[r2SCAN meta-GGA] B4P3Sb (space group No. 156), uniaxial strain ε = +0.5% along [1-100]: atomic volume = 13.3 Å^3/atom